First-principles data

Q: What does r²SCAN give for orthorhombic BaNiZn2 [#63]?
A: The resistivity rise at 300 K is 0.35 % per K, the resistivity at 77 K is 5.9 μΩ cm, the resistivity of 8nm wire along best of three axes at 300 K is 30 μΩ cm, the current weighted mean free path at 300 K is 5.7 nm, the Drude lifetime at 300 K is 9.6 fs and the electronic thermal conductivity by Wiedemann Franz at 300 K is 25 W/(m K).

Q: What does PBEsol with spin–orbit coupling give for tetragonal AsBaGaIr2 [#107]?
A: The resistivity rise at 300 K is 0.35 % per K, the resistivity at 77 K is 5.5 μΩ cm, the resistivity of 8nm wire along best of three axes at 300 K is 35 μΩ cm, the current weighted mean free path at 300 K is 11 nm, the Drude lifetime at 300 K is 19 fs and the electronic thermal conductivity by Wiedemann Franz at 300 K is 26 W/(m K).

Task: estimate the r²SCAN result for orthorhombic NbTe3 [#63].
Answer: resistivity rise at 300 K 0.35 % per K, resistivity at 77 K 11 μΩ cm, resistivity of 8nm wire along best of three axes at 300 K 36 μΩ cm, current weighted mean free path at 300 K 4.5 nm, Drude lifetime at 300 K 8.8 fs and electronic thermal conductivity by Wiedemann Franz at 300 K 12 W/(m K)

Task: estimate the r²SCAN result for AlC2Mo2Ti MAX phase.
Answer: resistivity rise at 300 K 0.41 % per K, resistivity at 77 K 5.6 μΩ cm, resistivity of 8nm wire along best of three axes at 300 K 56 μΩ cm, current weighted mean free path at 300 K 3.2 nm, Drude lifetime at 300 K 8.2 fs and electronic thermal conductivity by Wiedemann Franz at 300 K 14 W/(m K)

Q: What does PBEsol with spin–orbit coupling give for Ca2MgPt2 [Immm]?
A: The resistivity rise at 300 K is 0.35 % per K, the resistivity at 77 K is 2.1 μΩ cm, the resistivity of 8nm wire along best of three axes at 300 K is 23 μΩ cm, the current weighted mean free path at 300 K is 15 nm, the Drude lifetime at 300 K is 21 fs and the electronic thermal conductivity by Wiedemann Franz at 300 K is 64 W/(m K).

Q: What does r²SCAN give for hexagonal B6HfZr2 [#191]?
A: The resistivity rise at 300 K is 0.51 % per K, the resistivity at 77 K is 0.31 μΩ cm, the resistivity of 8nm wire along best of three axes at 300 K is 28 μΩ cm, the current weighted mean free path at 300 K is 46 nm, the Drude lifetime at 300 K is 45 fs and the electronic thermal conductivity by Wiedemann Franz at 300 K is 140 W/(m K).

Task: estimate the r²SCAN result for cubic IrLaSi [#198].
Answer: resistivity rise at 300 K 0.36 % per K, resistivity at 77 K 11 μΩ cm, resistivity of 8nm wire along best of three axes at 300 K 89 μΩ cm, current weighted mean free path at 300 K 6.2 nm, Drude lifetime at 300 K 13 fs and electronic thermal conductivity by Wiedemann Franz at 300 K 13 W/(m K)

Q: What does r²SCAN give for C49 Si2Zr?
A: The resistivity rise at 300 K is 0.41 % per K, the resistivity at 77 K is 1.4 μΩ cm, the resistivity of 8nm wire along best of three axes at 300 K is 32 μΩ cm, the current weighted mean free path at 300 K is 15 nm, the Drude lifetime at 300 K is 21 fs and the electronic thermal conductivity by Wiedemann Franz at 300 K is 43 W/(m K).

Q: What does PBEsol with spin–orbit coupling give for tetragonal Pt6TiY [#123]?
A: The resistivity rise at 300 K is 0.35 % per K, the resistivity at 77 K is 3.9 μΩ cm, the resistivity of 8nm wire along best of three axes at 300 K is 34 μΩ cm, the current weighted mean free path at 300 K is 12 nm, the Drude lifetime at 300 K is 22 fs and the electronic thermal conductivity by Wiedemann Franz at 300 K is 34 W/(m K).

Task: estimate the r²SCAN result for Heusler MgNi2In [Fm-3m].
Answer: resistivity rise at 300 K 0.35 % per K, resistivity at 77 K 1.1 μΩ cm, resistivity of 8nm wire along best of three axes at 300 K 17 μΩ cm, current weighted mean free path at 300 K 16 nm, Drude lifetime at 300 K 18 fs and electronic thermal conductivity by Wiedemann Franz at 300 K 120 W/(m K)

Q: What does r²SCAN give for orthorhombic Ca2GePd2 [#43]?
A: The resistivity rise at 300 K is 0.35 % per K, the resistivity at 77 K is 14 μΩ cm, the resistivity of 8nm wire along best of three axes at 300 K is 84 μΩ cm, the current weighted mean free path at 300 K is 9.5 nm, the Drude lifetime at 300 K is 20 fs and the electronic thermal conductivity by Wiedemann Franz at 300 K is 9.9 W/(m K).

Task: estimate the r²SCAN result for ScSi2 [I41/amd].
Answer: resistivity rise at 300 K 0.40 % per K, resistivity at 77 K 2.2 μΩ cm, resistivity of 8nm wire along best of three axes at 300 K 31 μΩ cm, current weighted mean free path at 300 K 6.2 nm, Drude lifetime at 300 K 8.7 fs and electronic thermal conductivity by Wiedemann Franz at 300 K 30 W/(m K)

Task: estimate the PBEsol with spin–orbit coupling result for YPtAs [P63/mmc].
Answer: resistivity rise at 300 K 0.35 % per K, resistivity at 77 K 11 μΩ cm, resistivity of 8nm wire along best of three axes at 300 K 55 μΩ cm, current weighted mean free path at 300 K 7.4 nm, Drude lifetime at 300 K 11 fs and electronic thermal conductivity by Wiedemann Franz at 300 K 14 W/(m K)

Task: estimate the r²SCAN result for monoclinic C3Ho2Mo2 [#12].
Answer: resistivity rise at 300 K 0.45 % per K, resistivity at 77 K 6.8 μΩ cm, resistivity of 8nm wire along best of three axes at 300 K 99 μΩ cm, current weighted mean free path at 300 K 4.7 nm, Drude lifetime at 300 K 11 fs and electronic thermal conductivity by Wiedemann Franz at 300 K 11 W/(m K)

Q: What does r²SCAN give for Zr2N [P42/mnm]?
A: The resistivity rise at 300 K is 0.42 % per K, the resistivity at 77 K is 2.7 μΩ cm, the resistivity of 8nm wire along best of three axes at 300 K is 22 μΩ cm, the current weighted mean free path at 300 K is 5.8 nm, the Drude lifetime at 300 K is 11 fs and the electronic thermal conductivity by Wiedemann Franz at 300 K is 27 W/(m K).

Q: What does PBEsol with spin–orbit coupling give for orthorhombic Sb2Te [#63]?
A: The resistivity rise at 300 K is 0.34 % per K, the resistivity at 77 K is 4.7 μΩ cm, the resistivity of 8nm wire along best of three axes at 300 K is 27 μΩ cm, the current weighted mean free path at 300 K is 5.0 nm, the Drude lifetime at 300 K is 4.2 fs and the electronic thermal conductivity by Wiedemann Franz at 300 K is 34 W/(m K).

Q: What does r²SCAN give for NbPt2 [Immm]?
A: The resistivity rise at 300 K is 0.36 % per K, the resistivity at 77 K is 2.0 μΩ cm, the resistivity of 8nm wire along best of three axes at 300 K is 12 μΩ cm, the current weighted mean free path at 300 K is 8.4 nm, the Drude lifetime at 300 K is 9.8 fs and the electronic thermal conductivity by Wiedemann Franz at 300 K is 59 W/(m K).

Q: What does r²SCAN give for tetragonal Au3Ge4Sr2Zn [#115]?
A: The resistivity rise at 300 K is 0.35 % per K, the resistivity at 77 K is 6.4 μΩ cm, the resistivity of 8nm wire along best of three axes at 300 K is 41 μΩ cm, the current weighted mean free path at 300 K is 6.4 nm, the Drude lifetime at 300 K is 7.1 fs and the electronic thermal conductivity by Wiedemann Franz at 300 K is 24 W/(m K).

Task: estimate the PBEsol with spin–orbit coupling result for tetragonal Al4Au3GaY2 [#115].
Answer: resistivity rise at 300 K 0.36 % per K, resistivity at 77 K 4.0 μΩ cm, resistivity of 8nm wire along best of three axes at 300 K 32 μΩ cm, current weighted mean free path at 300 K 7.7 nm, Drude lifetime at 300 K 10 fs and electronic thermal conductivity by Wiedemann Franz at 300 K 34 W/(m K)

Q: What does r²SCAN give for orthorhombic GaNi2Y2 [#71]?
A: The resistivity rise at 300 K is 0.35 % per K, the resistivity at 77 K is 5.3 μΩ cm, the resistivity of 8nm wire along best of three axes at 300 K is 24 μΩ cm, the current weighted mean free path at 300 K is 5.0 nm, the Drude lifetime at 300 K is 10 fs and the electronic thermal conductivity by Wiedemann Franz at 300 K is 24 W/(m K).

Q: What does PBEsol with spin–orbit coupling give for Hf2Al [I4/mcm]?
A: The resistivity rise at 300 K is 0.35 % per K, the resistivity at 77 K is 10 μΩ cm, the resistivity of 8nm wire along best of three axes at 300 K is 44 μΩ cm, the current weighted mean free path at 300 K is 2.8 nm, the Drude lifetime at 300 K is 7.3 fs and the electronic thermal conductivity by Wiedemann Franz at 300 K is 14 W/(m K).

Task: estimate the r²SCAN result for hexagonal B6MgNb2 [#191].
Answer: resistivity rise at 300 K 0.47 % per K, resistivity at 77 K 0.89 μΩ cm, resistivity of 8nm wire along best of three axes at 300 K 23 μΩ cm, current weighted mean free path at 300 K 14 nm, Drude lifetime at 300 K 19 fs and electronic thermal conductivity by Wiedemann Franz at 300 K 57 W/(m K)

Task: estimate the r²SCAN result for orthorhombic B2Ru2Sm [#70].
Answer: resistivity rise at 300 K 0.39 % per K, resistivity at 77 K 8.2 μΩ cm, resistivity of 8nm wire along best of three axes at 300 K 61 μΩ cm, current weighted mean free path at 300 K 5.2 nm, Drude lifetime at 300 K 11 fs and electronic thermal conductivity by Wiedemann Franz at 300 K 14 W/(m K)

Q: What does PBEsol with spin–orbit coupling give for tetragonal CaIr2Si2 [#139]?
A: The resistivity rise at 300 K is 0.39 % per K, the resistivity at 77 K is 1.6 μΩ cm, the resistivity of 8nm wire along best of three axes at 300 K is 27 μΩ cm, the current weighted mean free path at 300 K is 14 nm, the Drude lifetime at 300 K is 21 fs and the electronic thermal conductivity by Wiedemann Franz at 300 K is 59 W/(m K).